Within HSE06, Ag2CuO2 [Immm] is found to have a calculated band gap Eg of 0.13 eV.

Within HSE06, Ba2STe [Pmmn, #59] is found to have a calculated band gap Eg of 2.32 eV.

1T-platinum(IV) sulfide [P-3m1, #164] was studied in HSE06, where its calculated band gap Eg equals 1.23 eV. When it is measured, the band gap is 0.95 eV.

Ca2HgO2Cl2 [C2/m] was studied in HSE06, where its calculated band gap Eg equals 4.94 eV.

RbOsF8 [P4/nmm] was studied in HSE06, where its calculated band gap Eg equals 2.89 eV.

Within r2SCAN, Au2Ba3Zn [P4/mmm, #123] is found to have a calculated band gap Eg of 0.00 eV.

Within HSE06, BrFIn [C2/m, #12] is found to have a calculated band gap Eg of 3.25 eV.

Within r2SCAN, Mo3Si4 [I4/mmm, #139] is found to have a calculated band gap Eg of 0.00 eV.